crystal & space group & functional & net spin moment [μ_B/atom] \\
\hline
MoSn2 & P6222 & r2SCAN+rVV10 & 0.00 \\
Nb$_{5}$Sr$_{5}$O$_{17}$ & Pnnm & HSE06 & 0.00 \\
Ag$_{5}$Sc$_{4}$La & P4/mmm & r2SCAN & 0.00 \\
zirconium tungstate (ZrW$_{2}$O$_{8}$) & C2/m & r2SCAN+rVV10 & 0.00 \\